DFT results

DFT-r2SCAN predicts that CaFe4Al8 in I4/mmm has a net magnetic moment μ of 0.60 μB/atom.
DFT-r2SCAN predicts that monoclinic FeMn$_{2}$V$_{8}$ in C2/m has a net magnetic moment μ of 0.02 μB/atom.
DFT-r2SCAN predicts that YMnPb2 in Pbam, no. 55 has a net magnetic moment μ of 0.97 μB/atom.
DFT-PBEsol gives tetragonal Ni$_{2}$Mg$_{2}$H$_{5}$ in P4/mmm a net magnetic moment μ of 0.00 μB/atom.